{"formula": "ZrMn6AlIn3Sn2", "sg": "P-6m2", "case": "spins alternating (0001) planes", "xc": "DFT (PBEsol)", "density of electronic states g(E) within roughly 0.4 eV on either side of the Fermi level [states/eV per atom]": 1.005, "largest local magnetic moment (spin contribution) [μB]": 2.296, "energy relative to the FM-initialized state [meV per Mn atom]": 41.01}
{"formula": "Hf3Fe2Ni", "sg": "P4/mmm", "xc": "WC", "density of electronic states g(E) within roughly 0.4 eV on either side of the Fermi level [states/eV per atom]": 0.816}
{"formula": "La3Cr2N6", "sg": "I4/mmm", "case": "spins alternating (110) planes", "xc": "r2SCAN meta-GGA", "density of electronic states g(E) within roughly 0.4 eV on either side of the Fermi level [states/eV per atom]": 0.526, "largest local magnetic moment (spin contribution) [μB]": 1.341, "energy relative to the FM-initialized state [meV per Cr atom]": 52.77}
{"formula": "AlNi6Fe5", "sg": "Immm, orthorhombic", "xc": "HSE03", "density of electronic states g(E) within roughly 0.4 eV on either side of the Fermi level [states/eV per atom]": 0.322, "electron spin polarization in an energy window around E_F [%]": -31.69, "largest local magnetic moment (spin contribution) [μB]": 3.332}